Calculations on olivine manganese(II) orthogermanate with r2SCAN+U yield a maximum altermagnetic spin splitting of 0.17 eV, a mean altermagnetic spin-splitting energy ⟨ΔE⟩ of 0.021 eV and a stabilization energy of the best altermagnetic state over the best non-altermagnetic state of 1.5 meV per magnetic atom.